We ran r2SCAN meta-GGA on a pair of hydrogen atoms in a single oxygen vacancy in a-InGaZnO₄ at a low density of 4.75 g/cm³ (remark: a learned potential made the glass; not checked against measurements) and found that its standard deviation of the per-H reaction energy for H uptake by the vacancy from H₂ gas across sites, charge state 0 when empty, 0 when filled, EF at the conduction band minimum is 0.21 eV and its standard deviation of the per-H reaction energy for H uptake by the vacancy from H₂ gas across sites, charge state +2 when empty, 0 when filled, EF at the conduction band minimum is 0.35 eV.